Computed values

Ru(0001) surface with a full monolayer of hydrogen adsorbed at fcc sites, reaction HfCp(NMe2)3 → Hf(NMe2)3* + C5H5* (HfCp(NMe2)3 = (cyclopentadienyl)tris(dimethylamido)hafnium), 1.01 nm² supercell, gas pressure 10 Pa | transition-state theory on rev-vdW-DF2//r²SCAN+rVV10 (remark: this method missed its lab check on sticking probabilities; a lower, reacted state exists; another reaction may be faster; crowded by its periodic images; with estimated vibrations) | log10 of the rate constant of the reaction from the adsorbed state in s⁻¹ (250 °C) -4.2
hydroxylated ZrO2(-111) in the monoclinic phase, with 4.5 bridging OH/nm², reaction MoO2Br2 → MoO2Br* + Br*, 1.33 nm² supercell, gas pressure 10 Pa | transition-state theory on ωB97M-V//r²SCAN+rVV10 (remark: r2SCAN+rVV10 missed its lab check on sticking probabilities; an approximate top, which may be no true saddle; an unconfirmed saddle; includes a rearrangement of the surface; the adsorbed molecule has a nearly broken bond; with estimated vibrations) | log10 of the rate constant of the reaction from the adsorbed state in s⁻¹ (250 °C) 11.6
amorphous SiO2 film surface with an areal OH density of 4.1/nm², reaction O-H* + RuO4 → O-RuO3(OH)* at a full inhibitor layer of acetic acid (bound by AcOH + OH* → C2H3O2* + H2O; 3.4 per nm²), 1.45 nm² supercell, gas pressure 10 Pa | transition-state theory on rev-vdW-DF2//r²SCAN+rVV10 (remark: not checked against measurements; one patch of a glass that a learned potential made; the slab has a lower form; with estimated vibrations) | log10 of the rate constant of the reaction from the adsorbed state in s⁻¹ (250 °C) -4.6
Si(100)-2×1:H, with a single H on every dimer atom, reaction Si-H* + Hf(NMe2)4 → Si-NMe2* + HfH(NMe2)3 (Hf(NMe2)4 = tetrakis(dimethylamido)hafnium) at a full inhibitor layer of butylphosphonic acid (bound by BuPO3H2 + H* → PC4H10O3* + H2; 5.1 per nm²), 1.18 nm² supercell, gas pressure 10 Pa | transition-state theory on rev-vdW-DF2//r²SCAN+rVV10 (remark: not checked against measurements; a surface atom is drawn up, over an unknown barrier; from a constrained structure, not a true saddle; other bonds change too; with estimated vibrations) | log10 of the rate constant of the reaction from the adsorbed state in s⁻¹ (250 °C) -45.1